{"formula": "CrRuIr₂", "sg": "P4/mmm", "case": "constrained to the NbRuIr₂ lattice", "xc": "DFT (r2SCAN)", "remark": "doubtful", "bulk modulus K [GPa]": 190}